Computed values

α-cristobalite SiO2(101) with 4.9 single silanols per nm², reaction O-HfCl3* + HCOOH → O-HfCl2(O2CH)* + HCl (co-reactant's ligand exchange; following O-H* + HfCl4 → O-HfCl3* + HCl; the grafted Hf is bonded to one O and one OH of the surface), 1.63 nm² cell
functional: ωB97M-V//r2SCAN+rVV10
remark: r2SCAN+rVV10 missed its lab check on barriers; the saddle may be that of another motion
energy barrier measured from the adsorbed state: 1.08 eV
TS energy vs. separated reactants: -0.02 eV
Ea,rev (from adsorbed products): 0.06 eV
energetic span δE, max(Ej − Ei) with state j after state i, desorption included: 1.16 eV

Si(100)-(2×1), with one H on each dimer atom, reaction PH3 → PH2* + H* (opening one of the surface's Si-Si bonds), 1.18 nm² cell
functional: r2SCAN+rVV10
remark: this method missed its lab check on barriers
reaction barrier from the adsorbed state: 1.51 eV
apparent activation energy relative to the separated reactants: 1.31 eV